Formula & Symmetry & Case & Method & Remark & Result \\
\hline
NiPdScMg & F-43m, #216 & - & HSE06 hybrid DFT & - & wavenumber of the lowest-lying optical phonon at the Brillouin zone centre (negative if imaginary) 107.6 cm^-1 \\
Hg2Cd3SSe4 & R3m, #160 & - & r2SCAN meta-GGA & - & wavenumber of the lowest-lying optical phonon at the Brillouin zone centre (negative if imaginary) 17.80 cm^-1 \\
L12 InPt3 & Pm-3m, #221 & +1.6% biaxial strain in the (111) plane, other dimensions held & HISS & - & wavenumber of the lowest-lying optical phonon at the Brillouin zone centre (negative if imaginary) 99.15 cm^-1 \\
SnCdPb2Se4 & R3m, #160 & -1.6% uniaxial strain along [0001] & r2SCAN meta-GGA & - & wavenumber of the lowest-lying optical phonon at the Brillouin zone centre (negative if imaginary) 33.75 cm^-1 \\
SrMgYWO6 & Cm & - & DFT (PBEsol) & - & wavenumber of the lowest-lying optical phonon at the Brillouin zone centre (negative if imaginary) 102.4 cm^-1 \\
Cu5Ge & R32, #155 & +0.8% biaxial strain in the (0001) plane & DFT (PBEsol) & - & wavenumber of the lowest-lying optical phonon at the Brillouin zone centre (negative if imaginary) 110.2 cm^-1 \\
Mn3V2 & I4/mmm, #139 & - & DFT (PBEsol) & - & wavenumber of the lowest-lying optical phonon at the Brillouin zone centre (negative if imaginary) 131.3 cm^-1 \\
NbAsS & Immm, #71 & on the lattice of NbPS & PET-MAD-S 1.6 (machine-learned potential) & - & wavenumber of the lowest-lying optical phonon at the Brillouin zone centre (negative if imaginary) 117.1 cm^-1 \\
SrMgAgSn2 & I-4m2 & -1.5% uniaxial strain along [001] & r2SCAN meta-GGA & - & wavenumber of the lowest-lying optical phonon at the Brillouin zone centre (negative if imaginary) 37.66 cm^-1 \\
ZnPb3S4 & P4/mmm, #123 & - & PET-OMat-S (machine-learned potential) & - & wavenumber of the lowest-lying optical phonon at the Brillouin zone centre (negative if imaginary) -149.5 cm^-1 \\
Hf3ZrO8 & P-4m2 & -2.25% biaxial strain in the (100) plane & r2SCAN meta-GGA & - & wavenumber of the lowest-lying optical phonon at the Brillouin zone centre (negative if imaginary) -63.97 cm^-1 \\
Sc6Mg2O & Fm-3m, #225 & - & HSEsol & - & wavenumber of the lowest-lying optical phonon at the Brillouin zone centre (negative if imaginary) 59.74 cm^-1 \\
Sr2LiNS & P4/mmm, #123 & - & SevenNet-l3i5 (machine-learned potential) & - & wavenumber of the lowest-lying optical phonon at the Brillouin zone centre (negative if imaginary) 53.57 cm^-1 \\
fluorite-type BaBr2 & - & - & r2SCAN meta-GGA & - & wavenumber of the lowest-lying optical phonon at the Brillouin zone centre (negative if imaginary) 94.55 cm^-1; average lattice thermal conductivity at 300 K 1.922 W m-1 K-1; average lattice thermal conductivity of the isotopically pure crystal at 300 K 1.928 W m-1 K-1 \\
Cs2H2S & C2/c & - & PET-MAD-S 1.6 (machine-learned potential) & - & wavenumber of the lowest-lying optical phonon at the Brillouin zone centre (negative if imaginary) 26.79 cm^-1 \\
TaP & I41md, #109 & -3.6% uniaxial strain along [001] & DFT-LDA & - & wavenumber of the lowest-lying optical phonon at the Brillouin zone centre (negative if imaginary) 149.1 cm^-1 \\
SiH3Cl & Pmn21, #31 & - & r2SCAN+D3(BJ) & - & wavenumber of the lowest-lying optical phonon at the Brillouin zone centre (negative if imaginary) 65.64 cm^-1 \\
Zn2BeS3 & Imm2, #44 & at 3 GPa & r2SCAN+D3(BJ)-ATM & - & wavenumber of the lowest-lying optical phonon at the Brillouin zone centre (negative if imaginary) 92.14 cm^-1; average high-frequency dielectric constant 5.336; static refractive index n(0) averaged over directions 2.310 \\
WCu3As2 & P-4m2, #115 & - & r2SCAN meta-GGA & - & wavenumber of the lowest-lying optical phonon at the Brillouin zone centre (negative if imaginary) 64.37 cm^-1 \\
Zn2Cd2S3Se & Cmm2, #35 & +2.4% uniaxial strain along [010] & r2SCAN meta-GGA & - & wavenumber of the lowest-lying optical phonon at the Brillouin zone centre (negative if imaginary) 53.69 cm^-1; average high-frequency dielectric constant 5.759; static refractive index n(0) averaged over directions 2.400 \\
Bi2Se3 & P-3m1, #164 & - & r2SCAN+D3(BJ) & - & wavenumber of the lowest-lying optical phonon at the Brillouin zone centre (negative if imaginary) 40.75 cm^-1 \\
InCdTi10 & C2/m, #12 & -2% uniaxial strain along [100] & PET-OMAD-S (machine-learned potential) & doubtful: it relaxed to a cell whose proportions differ from the given one's by over 8% & wavenumber of the lowest-lying optical phonon at the Brillouin zone centre (negative if imaginary) 83.10 cm^-1 \\
ScGeSbTe4 & R3m, #160 & +3% biaxial strain in the (0001) plane, other dimensions held & r2SCAN+rVV10 & - & wavenumber of the lowest-lying optical phonon at the Brillouin zone centre (negative if imaginary) 28.60 cm^-1 \\
SrO2 & Cmcm & -3% uniaxial strain along [100] & GAM & - & wavenumber of the lowest-lying optical phonon at the Brillouin zone centre (negative if imaginary) 67.82 cm^-1; average high-frequency dielectric constant 2.788; static refractive index n(0) averaged over directions 1.670 \\